Calculated properties

model 2 of an amorphous SiO₂ film on amorphous InGaZnO₄, In atom (bonded to 5 O at 2.05 to 2.21 Å; 5.7 Å from the defect's centre; 3.4 Å into the amorphous InGaZnO4 from the interface) at an O vacancy with added H (charge +3; 0.6 Å into the amorphous InGaZnO4 from the interface) in a stack | r2SCAN ΔSCF on HSE06 geometries (remark: atoms' shifts narrowly missed their lab check; one small model of the interface; includes a wider rearrangement of the stack; atoms move off their sites; the passivant doesn't stay bonded at the defect) | In 3d chemical shift relative to the same atom in the absence of the defect: 0.72 eV
AlN(10-10) slab, initially bare, with F surface coverage of 13.0 atoms per square nanometre, removal of one surface atom as AlF3(g), simulation cell with a 0.93 nm² cross-section parallel to the surface | HSE06//r2SCAN+rVV10 (remark: not checked against measurements; a rebuilt layer, which a real surface needn't reach; an upper bound; not fully relaxed) | energy of removal at the most favourable site found, using surface ligands where any are needed: 3.34 eV
amorphous Si₄O₅N₂ network, reaction Si-N + HCl → Si-Cl + H-N of one molecule with one Si-N bond, at one 1.84 Å bond picked for a low product, with the attacked Si bonded to 3 O and 1 N, and the leaving N to 3 Si at angles of 110° and 142° to the bond, in the product | r2SCAN+rVV10 (remark: a learned potential made the glass) | net charge on the attacked Si by Bader partitioning: 3.19 e | net Bader charge on the departing N: -1.98 e | Bader charge on the Cl atom of the molecule: -0.77 e | Bader charge of the transferred hydrogen: 0.44 e
gaseous Mo(NtBu)2(NH2)2, name: diamidobis(tert-butylimido)molybdenum | binary-encounter-Bethe (BEB) theory on G0W0 levels//ωB97X-D3(BJ) (remark: not checked against measurements) | electron collisional ionisation rate coefficient in a Maxwellian plasma with kT_e = 2 eV: 1.3e-15 m³/s | electron collisional ionisation rate coefficient in a Maxwellian plasma with kT_e = 3 eV: 9.6e-15 m³/s | electron collisional ionisation rate coefficient in a Maxwellian plasma with kT_e = 5 eV: 5.8e-14 m³/s | electron collisional ionisation rate coefficient in a Maxwellian plasma with kT_e = 10 eV: 2.9e-13 m³/s
an adlayer of atomic O on Al-terminated D023-ZrAl3(110), 1.47 nm² cell | rev-vdW-DF2 (remark: lies above a mixture of thinner and denser layers in rev-vdW-DF2) | work function Φ at 4.1 nm⁻²: 4.53 eV | Bader net charge per adsorbed species (mean) at 4.1/nm²: -1.66 e | work function Φ at 6.1 nm⁻²: 4.84 eV | Bader net charge per adsorbed species (mean) at 6.1/nm²: -1.66 e
lone Pb adatom on a suspended 1H-MoS₂ sheet, one layer thick, with a 21.8° tilt boundary of pentagons and heptagons with Mo-Mo bonds | HSE06+rVV10 on r2SCAN+rVV10 geometries (remark: the same calculation in r2SCAN+rVV10 missed its lab check) | E_bind at the most favourable binding site, free-atom reference, positive when bound: 3.95 eV | relative energy of the permeation transition state (reference: isolated atom): 0.18 eV | energy of the lowest-energy site referenced to the adatom on the pristine sheet: -2.84 eV | transition-state energy of through-layer migration, adatom on the pristine layer as reference: 1.29 eV
hydrolysis of the Si–Ge bond in the SiGe cluster model Si(GeH₃)(OH)₂-GeH₃ by H2O in aqueous solution, associative mechanism, in pure water, 4 extra water molecules treated explicitly | r2SCAN-D4/SMD//B3LYP-D4 (remark: this method missed its lab check; ωB97M-V's barriers for Ge and SiGe are far above those from measured etch rates) | activation free energy at 25 °C (largest rise from the reactants or any earlier minimum): 57.3 kJ mol⁻¹ | log10 of the per-bond transition state theory rate in s⁻¹ at 25 °C in pure H2O: 2.7
gaseous Ru(CO)3(PMe3), name: tricarbonyl(trimethylphosphine)ruthenium | binary-encounter-Bethe (BEB) theory on G0W0 levels//ωB97X-D3(BJ) (remark: not checked against measurements) | total cross section for ionization by electron impact at 50 eV: 27.6 Å² | total cross section for ionization by electron impact at 70 eV: 29.4 Å² | total cross section for ionization by electron impact at 100 eV: 28.9 Å² | total cross section for ionization by electron impact at 200 eV: 23.4 Å² | total cross section for ionization by electron impact at 500 eV: 13.9 Å² | total cross section for ionization by electron impact at 1000 eV: 8.51 Å²
amorphous GeSe₂ network, one Ne atom, most stable site in a single supercell, center 3.36 Å from the nearest unperturbed host atom, shortest guest–host distance d(Ne–Se) = 3.37 Å | rev-vdW-DF2 on r2SCAN+rVV10 geometries (remark: not checked against measurements; a learned potential made the glass) | E_sol (vs. free gas, < 0 if bound): -0.08 eV
Ge(111), with one H on each top Ge atom, etch step (*Ge)2GeI2 → the surface without it + GeI2(g) (GeI2 leaving; once the site has reacted with 1 HI), 1.25 nm² cell | rev-vdW-DF2//r2SCAN+rVV10 (remark: r2SCAN+rVV10 missed its lab check on barriers; the saddle may be that of another motion) | energy barrier: 0.91 eV | overall barrier height with desorption, max(Ej − Ei) for state j after state i: 1.46 eV
amorphous indium zinc oxide with an atomic In:Zn ratio of 2:1, In atom (bonded to 6 O at 2.12 to 2.25 Å), defect-free, melt-quenched sample 8 | HSE06 on r2SCAN geometries (remark: such values missed their lab check, which had only other elements; a learned potential made the glass) | ¹¹⁵In quadrupole coupling C_Q (eQV_zz/h): 126 MHz
α-cristobalite SiO₂(101) surface with 4.9 single silanol groups per nm², band of the symmetric C-H stretch of CH3 bonded to Al (one mode per cell) at the reacting site after the step O-SiMe3* + AlMe2(OiPr) → O-AlMe(OiPr)* + SiMe4 (earlier: SiMe3(NMe2) binds at O-H and loses NMe2 as HNMe2), cell covering 1.6 square nanometres | rev-vdW-DF2 (remark: such values missed their lab check in r2SCAN+rVV10; the product may have lower forms) | harmonic frequency: 2926 cm^-1